| Crystal | Space group | Method | E$_{form}$ [eV per atom] |
|---|---|---|---|
| MoTiY$_{2}$CSi$_{2}$ | Cm, no. 8 | HSE06 | -0.72 |